First-principles data

According to r²SCAN+D3(BJ), an orthorhombic ordered Sc<sub>0.6</sub>Ga<sub>0.4</sub>N(010) slab in Immm (8.9 Å thick) has a surface energy per unit area of 1.41 J m-2.

At the PBEsol level, the (010) surface of AlBN2 in Pc (11.3 Å film) shows a surface energy per unit area of 2.37 J m-2.

At the r²SCAN level, a trigonal ordered In<sub>0.5</sub>Al<sub>1.5</sub>NAs(11-20) slab in P3m1 (7.3 Å thick) (remark: doubtful: it includes the strain energy of another functional's geometry) shows a surface energy per unit area of 0.44 J m-2.

At the SevenNet-l3i5 (machine-learned potential) level, a hexagonal NbCrSi(10-10) slab in P-62m (11.4 Å thick) shows a surface energy per unit area of 2.36 J m-2.